amorphous InGaZnO_x (In/Ga/Zn molar ratio 1/3/6), O atom (bonded to 1 In, 2 Ga and 1 Zn; 3.85 Å from the defect) at interstitial H (charge -1; as a hydroxyl; nearest metals Zn at 2.4 Å, Ga at 2.4 Å, Ga at 2.6 Å, Ga at 2.8 Å and Zn at 3.1 Å) by LAK on r²SCAN geometries (remark: such values missed their lab check; a learned potential made the glass; metals trap two of the electrons, and in HSE06 such forms are almost never as stable as charge +1) -> nuclear quadrupole coupling constant C_Q of ¹⁷O -1.86 MHz
amorphous InGaZnO_x (In/Ga/Zn molar ratio 3/1/1), O atom (bonded to 2 In, 1 Ga and 1 Zn; 3.67 Å from the defect) at an O vacancy with one H 2.9 Å away (charge -1; as H on metal; the missing O was bonded to 2 In, 1 Ga and 1 Zn; the metals nearest to the vacant site are In at 1.4 Å, Ga at 1.7 Å, In at 2.5 Å, Zn at 2.5 Å and In at 3.6 Å) by LAK on r²SCAN geometries (remark: such values missed their lab check; a learned potential made the glass; metals trap two of the electrons, and in HSE06 such forms are almost never as stable as charge +1) -> nuclear quadrupole coupling constant C_Q of ¹⁷O 1.36 MHz